formula & symmetry & case & functional & remark & result \\
\hline
cubic BaSrTiNbO6 & F-43m & - & SCAN & - & density of electronic states g(E) within roughly 0.2 eV on either side of the Fermi level 0.210 states/eV per atom \\
tetragonal ZrS & P4/nmm & +2% isotropic strain within the (100) plane & LDA (VWN) & - & density of electronic states g(E) within roughly 0.2 eV on either side of the Fermi level 0.669 states/eV per atom; average Fermi velocity 4.692 10⁵ m/s \\
rhombohedral TaWCSi & R3m & - & DFT-PBEsol & - & density of electronic states g(E) within roughly 0.2 eV on either side of the Fermi level 0.710 states/eV per atom; average Fermi velocity 4.288 10⁵ m/s \\
monoclinic Pd2Ni2GeSi3 & Pm & - & DFT-PBEsol & - & density of electronic states g(E) within roughly 0.2 eV on either side of the Fermi level 0.317 states/eV per atom \\
hexagonal WSnSe4 & P-6m2 & - & DFT-PBE & - & density of electronic states g(E) within roughly 0.2 eV on either side of the Fermi level 0.320 states/eV per atom \\
orthorhombic AuTe2Cl & Cmcm & at 1 gigapascals & DFT-PBEsol & doubtful & density of electronic states g(E) within roughly 0.2 eV on either side of the Fermi level 0.091 states/eV per atom \\
L1₁-ordered PtCu & - & -1% isotropic strain within the (0001) plane & DFT-r2SCAN & doubtful & density of electronic states g(E) within roughly 0.2 eV on either side of the Fermi level 0.376 states/eV per atom \\
CuPt-ordered InGaSb2 & - & +2% isotropic strain within the (11-20) plane & PW91 & - & density of electronic states g(E) within roughly 0.2 eV on either side of the Fermi level 0.031 states/eV per atom \\
hexagonal WHfS2Te2 & P-6m2 & fixed WReS2Te2 cell & DFT (LDA) & - & density of electronic states g(E) within roughly 0.2 eV on either side of the Fermi level 0.451 states/eV per atom \\
Co2Pd & P-3m1 & +0.75% biaxial strain in the (0001) plane & DFT-PBE & - & density of electronic states g(E) within roughly 0.2 eV on either side of the Fermi level 0.798 states/eV per atom; average Fermi velocity 4.010 10⁵ m/s; spin polarization near the Fermi level -60.40 %; max. atomic spin moment ms 1.772 μB \\
TaSiC2 & P63mc & - & DFT-PBE & - & density of electronic states g(E) within roughly 0.2 eV on either side of the Fermi level 0.336 states/eV per atom \\
Pd2AgBi & Fm-3m & - & DFT-PBE & - & density of electronic states g(E) within roughly 0.2 eV on either side of the Fermi level 0.397 states/eV per atom; average Fermi velocity 7.191 10⁵ m/s; arithmetic mean of the Voigt and Reuss shear moduli 24.79 GPa; E_Hill 68.99 GPa; elastic stiffness coefficient c11 119.6 GPa; elastic stiffness coefficient c12 99.40 GPa \\
orthorhombic CoCuSi2 & Pmn2_1 & - & DFT (LDA) & - & density of electronic states g(E) within roughly 0.2 eV on either side of the Fermi level 0.356 states/eV per atom \\
tetragonal Mo4PtNi3 & P4/mmm & - & DFT-r2SCAN & - & density of electronic states g(E) within roughly 0.2 eV on either side of the Fermi level 0.812 states/eV per atom \\
monoclinic CoPtSi2 & P2_1 & -1% isotropic strain within the (001) plane & DFT-PBE & - & density of electronic states g(E) within roughly 0.2 eV on either side of the Fermi level 0.396 states/eV per atom; strain energy 0.922 meV per atom; mean in-plane normal stress in the tension-positive convention -1.237 GPa \\
TaMoSTe3 & P3m1 & - & DFT-PBE & - & density of electronic states g(E) within roughly 0.2 eV on either side of the Fermi level 0.634 states/eV per atom \\
hexagonal Y2MnFeO6 & P-6m2 & at 16 gigapascals & DFT-PBE & not the ground state & density of electronic states g(E) within roughly 0.2 eV on either side of the Fermi level 0.366 states/eV per atom; spin polarization near the Fermi level -27.87 %; max. atomic spin moment ms 3.009 μB \\
hexagonal LaPd2Ge3 & P6/mmm & - & DFT-PBE & - & density of electronic states g(E) within roughly 0.2 eV on either side of the Fermi level 0.417 states/eV per atom \\
MnP-type FeP & Pnma & -0.5% biaxial strain in the (001) plane & DFT-PBE & doubtful & density of electronic states g(E) within roughly 0.2 eV on either side of the Fermi level 0.227 states/eV per atom \\
NbCo2 & Fd-3m & on the lattice of NbRu2 & DFT-PBEsol & - & density of electronic states g(E) within roughly 0.2 eV on either side of the Fermi level 1.927 states/eV per atom; spin polarization near the Fermi level -9.17 %; max. atomic spin moment ms 1.297 μB \\
monoclinic VPtTe4 & P2/m & - & r2SCAN+rVV10 & - & density of electronic states g(E) within roughly 0.2 eV on either side of the Fermi level 0.435 states/eV per atom; spin polarization near the Fermi level 26.46 %; max. atomic spin moment ms 1.858 μB \\
monoclinic MoPtS3Se & Pm & - & DFT-r2SCAN & - & density of electronic states g(E) within roughly 0.2 eV on either side of the Fermi level 0.191 states/eV per atom; max. atomic spin moment ms 0.051 μB \\
cubic SbTe & Fm-3m & fixed BiTe cell & DFT-PBE & doubtful & density of electronic states g(E) within roughly 0.2 eV on either side of the Fermi level 0.811 states/eV per atom; average Fermi velocity 11.54 10⁵ m/s \\
hexagonal MoReS4 & P-6m2 & - & optB88-vdW & - & density of electronic states g(E) within roughly 0.2 eV on either side of the Fermi level 0.613 states/eV per atom \\